Task: estimate the DFT-PBE result for Ba2Al4AsP3 [#4].
Answer: hole conductivity effective mass (directional harmonic mean) 0.628 mₑ

Task: estimate the DFT-PBE result for ordered Zr0.25Ti0.75O2 [#8] (-3% biaxial strain in the (100) plane) (remark: doubtful).
Answer: hole conductivity effective mass (directional harmonic mean) 3.928 mₑ